an isolated pair of neutral S and Cd atoms, lowest electronic state found, relative to the separate atoms
functional: scalar-relativistic LDA
remark: not checked against measurements
interaction energy (2 Å apart): -1.498 eV
interaction energy (2.2 Å apart): -1.917 eV

isolated Rb⁰–In⁰ atom pair, state: lowest found, energy reference: free atoms
functional: scalar-relativistic MP2
remark: not checked against measurements
interaction energy (1.5 Å apart): 32.62 eV
interaction energy (1.6 Å apart): 23.13 eV
interaction energy (1.8 Å apart): 11.89 eV
interaction energy (2 Å apart): 6.228 eV
interaction energy (2.2 Å apart): 3.226 eV
interaction energy (2.4 Å apart): 1.579 eV

isolated Al⁰–Ar⁰ atom pair, state: lowest found, energy reference: free atoms
functional: scalar-relativistic PBE0
remark: not checked against measurements
interaction energy (0.125 Å apart): 11705.9 eV
interaction energy (0.15 Å apart): 8556.4 eV
interaction energy (0.2 Å apart): 4954.7 eV
interaction energy (0.25 Å apart): 3115.0 eV
interaction energy (0.3 Å apart): 2106.3 eV
interaction energy (0.35 Å apart): 1518.4 eV

isolated O⁰–Os⁰ atom pair, state: lowest found, energy reference: free atoms
functional: scalar-relativistic ωB97M-V
remark: not checked against measurements
interaction energy (0.5 Å apart): 897.1 eV
interaction energy (0.6 Å apart): 486.1 eV
interaction energy (0.7 Å apart): 265.4 eV